DFT (PBEsol) gives Zr3Ti (Pm-3m) an atomic volume of 20.9 Å3/atom.